DFT results

| crystal | symmetry | case | theory | remark | result |
|---|---|---|---|---|---|
| orthorhombic Ti2Pd2GaSb | Ama2 | under an applied pressure of 2.5 GPa | DFT-PBEsol | - | harmonic mean of the directional hole effective masses 1.028 m_e |
| orthorhombic RbAlS2 | Immm | - | DFT (r2SCAN) | - | harmonic mean of the directional hole effective masses 1.313 m_e; median energy of optical transitions 7.783 eV |
| orthorhombic CsAuS2 | Cmcm | - | DFT (r2SCAN) | - | harmonic mean of the directional hole effective masses 1.099 m_e |
| tetragonal SnGe4SiN8 | I-4 | - | DFT-PBEsol | doubtful | harmonic mean of the directional hole effective masses 1.461 m_e |
| triclinic CuV2O6 | P-1 | - | hybrid DFT (HSE06) | doubtful | harmonic mean of the directional hole effective masses 2.767 m_e |
| rhombohedral Ni2FeTaO6 | R3 | - | OFR2 | - | harmonic mean of the directional hole effective masses 2.303 m_e; maximum atom-resolved spin moment 3.915 μB |
| rhombohedral SrCaS2O8 | R-3 | ε_[0001] = +1.6%, uniaxial | DFT (r2SCAN) | - | harmonic mean of the directional hole effective masses 2.695 m_e; strain-induced change in total energy 0.306 meV/atom; tension-positive uniaxial stress 0.741 GPa |
| monoclinic CsNa2TaSe3O | Cm | under an applied pressure of 1 GPa | LAK | - | harmonic mean of the directional hole effective masses 1.188 m_e |
| orthorhombic MgHgZnTe3 | Imm2 | strained +5.4% in shear between [010] and [001] | TPSS | - | harmonic mean of the directional hole effective masses 0.218 m_e |
| CO2 | P42/mnm | at 3 GPa | DFT (LDA) | doubtful | harmonic mean of the directional hole effective masses 2.093 m_e |
| triclinic C18H16N2O4 | P-1 | - | HSE06+D3 | doubtful | harmonic mean of the directional hole effective masses 3.739 m_e |
| monoclinic Ba3Sc2Bi4 | C2/m | -0.75% (100) biaxial strain | DFT-PBEsol | doubtful: the gap is so narrow that the bands may be inverted | harmonic mean of the directional hole effective masses 0.435 m_e |
| trigonal SrAg2C2O6 | P-3 | - | DFT (r2SCAN) | doubtful | harmonic mean of the directional hole effective masses 2.565 m_e |
| monoclinic Sr2SiCN4 | C2/m | -2.4% biaxial (001) strain at constant perpendicular cell length | DFT (r2SCAN) | - | harmonic mean of the directional hole effective masses 1.191 m_e; strain-induced change in total energy 11.12 meV/atom; average in-plane stress (tensile positive) -4.089 GPa |
| monoclinic Cs2Sn2O5 | C2/m | - | DFT (r2SCAN) | doubtful | harmonic mean of the directional hole effective masses 5.240 m_e |
| rhombohedral YAlCO | R-3m | under uniaxial strain of -2.4% in the [11-20] direction, other dimensions fixed | DFT-PBEsol | - | harmonic mean of the directional hole effective masses 0.425 m_e; strain-induced change in total energy 7.908 meV/atom; tension-positive uniaxial stress -7.999 GPa |